DFT results

DFT-PBEsol predicts that tetragonal MnPt7 (space group I4/mmm, No. 139) (ε_[110] = +1.5%, uniaxial) has a volume of 14.8 Å³ per atom.
PBEsol+DMFT gives trigonal MnO6PbW (space group P312, No. 149) a largest lasting moment of a d shell in the paramagnet of 2.954 μB and a largest instantaneous moment of a d shell of 3.159 μB.